Task: estimate the LDA result for a sheet of InSiTe3 (-3% biaxial strain in its plane) (remark: doubtful).
Answer: electron band mass 0.29 m₀

Task: estimate the MACE-MPA-0 (machine-learned potential) result for C3Si2Sn3 (Fmm2, No. 42).
Answer: E_form 0.5 eV/atom

Q: What does r2SCAN give for La2ZnPtO6 (R-3)?
A: The E_form is -2.5 eV/atom.

Task: estimate the PBEsol result for AgInSTe (I212121, No. 24) (+2% strain applied along the [100] axis).
Answer: calculated Eg^dir 0.148 eV

Q: What does PBE0 give for Hg2SeTe (Cm, No. 8) (remark: doubtful: the k-mesh, or the interpolation on it, may be too coarse)?
A: The calculated bandgap is 0.6 eV.

Task: estimate the PBEsol result for Ba3Ge2Pb2Zn2 (Cm, No. 8).
Answer: density of electronic states g(E) within roughly 0.2 eV on either side of the Fermi level 0.254 states/eV per atom, arithmetic mean of the Voigt and Reuss shear moduli 26.57 GPa, VRH-averaged elastic modulus E 65.25 GPa, Voigt-Reuss-Hill Poisson ratio ν_VRH 0.228, aggregate compressional wave velocity VP 3.333 km/s and polycrystalline transverse sound velocity 1.979 km/s

Task: estimate the LMBJ result for Li2YScS4 (P2/m).
Answer: orientationally averaged effective hole mass (harmonic average) 0.954 m₀

Task: estimate the r2SCAN result for CoH5La (Immm, No. 71) (at 8 GPa).
Answer: a 3.714 Å, cell parameter along the b axis 4.730 Å, lattice constant c 6.486 Å, density ρ 5.913 g/cm3, mean nearest-neighbor separation 1.697 Å and d_min(H–first shell) 1.531 Å